Formula  System  Functional  Remark  Result
amorphous SiO2 with 4.1 OH/nm²  reaction O-H* + O-ZrCl3* → (O)2ZrCl2* + HCl (later ligand exchange; following O-H* + ZrCl4 → O-ZrCl3* + HCl; the grafted Zr is bonded to one O and one OH of the surface), 1.45 nm² cell  rev-vdW-DF2//r2SCAN+rVV10  r2SCAN+rVV10 missed its lab check on barriers; a higher saddle may lie on the way; one patch of a glass that a learned potential made; the saddle may be that of another motion  E_act 0.45 eV; Ea,rev (from adsorbed products) 0.00 eV; energetic span of the reaction path, desorption included (largest rise from any state to a later one) 0.70 eV
Si(110), with one H on each top Si atom  etch step (*Si)(*SiH)2SiH + HCl(g) → (*Si)(*SiH)SiHCl + *SiH2 (HCl breaking the Si-Si chain bond), 1.25 nm² cell  RPBE//r2SCAN+rVV10  r2SCAN+rVV10 missed its lab check on barriers  intrinsic activation barrier (referenced to the adsorbed reactants) 1.89 eV; TS energy relative to isolated reactants 1.93 eV; Ea,rev 1.22 eV; overall Ea (max. rise from any state to a later state) 1.93 eV